First-principles data

Q: What does PBEsol give for GeSnO4 (P21/c)?
A: The theoretical minimum vertical band gap is 1.056 eV.

Task: estimate the HSEsol result for silver bismuth tungstate (AgBiW<sub>2</sub>O<sub>8</sub>) (P-1, triclinic).
Answer: transverse elastic wave velocity in the polycrystal 2.254 km/s and Debye temperature (elastic) 316.5 K

Task: estimate the MS1 result for In<sub>6</sub>PAs<sub>4</sub>Sb (P3m1, trigonal).
Answer: ΔH<sub>f</sub> -0.20 eV atom⁻¹

Task: estimate the AK13 result for FrBrCl (C2/m, monoclinic) (P = 4 GPa).
Answer: mean high-frequency relative permittivity 3.439 and zero-frequency electronic refractive index (directional average) 1.855

Q: What does PET-MAD-S 1.6 (machine-learned potential) give for Y<sub>2</sub>GaSi<sub>2</sub> (Immm, orthorhombic)?
A: The frequency of the lowest Γ-point optical mode (negative values denote imaginary frequencies) is 116.2 cm-1.

Task: estimate the r2SCAN result for AgPt (P4/nmm, tetragonal) (SL with (m, n) = (2, 2)).
Answer: basal-plane ρ<sub>e</sub>-ph at 300 K 8.501 μΩ-cm, phonon-limited resistivity along the c axis at 300 K 13.24 μΩ-cm, e-ph coupling constant 0.296 and average distance an electron travels between collisions at 300 K 12.07 nm

Q: What does SevenNet-l3i5 (machine-learned potential) give for V<sub>2</sub>TaNbN<sub>4</sub> (P3m1, trigonal)?
A: The mean atomic volume is 11.9 A^3/atom.

Task: estimate the PBEsol result for Be<sub>3</sub>HgTe<sub>4</sub> (P-43m, cubic) (+1.5% isotropic strain within the (110) plane).
Answer: strain energy per atom 3.713 meV/atom and avg. in-plane stress (+ = tension) 1.577 GPa

Task: estimate the HSE06 result for Li<sub>3</sub>Ga (Fm-3m, cubic).
Answer: ΔH<sub>f</sub> -0.20 eV atom⁻¹

Q: What does SG4 give for MgHg3Te4 (P-43m) (remark: without LO-TO splitting)?
A: The top zone-centre optical mode is 243 cm-1.

Q: What does rSCAN give for Cd<sub>6</sub>Se<sub>3</sub>TeS<sub>2</sub> (P31m, trigonal) (remark: doubtful: it includes the strain energy of another functional's geometry)?
A: The ΔH<sub>f</sub> is -0.73 eV atom⁻¹.

Task: estimate the r²SCAN+rVV10 result for Pb3CdSSe3 (Imm2) (+0.5% biaxial strain in the (001) plane).
Answer: mean atomic volume 27.1 A^3/atom

Q: What does PBEsol give for In4AsP3 (Pm-3m) (-2% uniaxial strain along [110]) (remark: without LO-TO splitting)?
A: The top zone-centre optical mode is 247 cm-1.

Q: What does HSE06 give for Mg2ScNi3 (P4/mmm)?
A: The density of states within about 0.2 eV of the Fermi energy is 0.300 states/eV per atom.

Task: estimate the AFQMC result for InAl<sub>3</sub>P<sub>2</sub>Sb<sub>2</sub> (Cmm2, orthorhombic).
Answer: energy of cohesion 3.623 eV atom⁻¹

Q: What does r2SCAN give for β-niobium monohydride?
A: The theoretical E<sub>gap</sub> is 0.00 eV.

Task: estimate the HSE06 result for Sr<sub>6</sub>Mg<sub>3</sub>ZnCu<sub>2</sub> (Cmmm, orthorhombic).
Answer: mean atomic volume 32.7 A^3/atom

Q: What does HSE06 give for VNb<sub>2</sub> (I4/mmm, tetragonal)?
A: The density of states within about 0.2 eV of the Fermi energy is 1.255 states/eV per atom, the average Fermi velocity is 4.631 10⁵ m/s, the stiffness matrix element C11 is 267.0 GPa, the stiffness matrix element C12 is 135.8 GPa, the stiffness matrix element C13 is 149.0 GPa and the stiffness matrix element C33 is 247.4 GPa.

Task: estimate the r²SCAN+D3(BJ) result for SnGe<sub>5</sub>P<sub>6</sub> (Cm, monoclinic) (P = 6 GPa).
Answer: density of states within about 0.4 eV of the Fermi energy 0.089 states/eV per atom

Q: What does PBEsol give for KAgSe (P4/nmm)?
A: The theoretical minimum vertical band gap is 0.387 eV.

Task: estimate the HISS result for CoV<sub>2</sub>S<sub>6</sub> (C2/m, monoclinic).
Answer: largest atomic spin magnetic moment 1.142 μ_B

Task: estimate the r²SCAN+SOC result for Ca3Sr3As4P2 (P-62m) (remark: doubtful: the gap is so narrow that the bands may be crossed or inverted).
Answer: theoretical E<sub>gap</sub> 0.02 eV

Q: What does PBEsol give for La3AuS6 (P-1)?
A: The frequency of the lowest Γ-point optical mode (negative values denote imaginary frequencies) is 35.89 cm-1.

Q: What does HSE06 give for Cd<sub>2</sub>HgSeTeS (C2, monoclinic)?
A: The density is 6.167 g/cm³, the mean NN distance is 2.626 Å, the lattice parameter a is 6.211 Å, the b-axis lattice constant is 18.53 Å, the unit-cell edge length c is 6.216 Å and the angle β between the conventional lattice vectors a and c is 90.06 deg.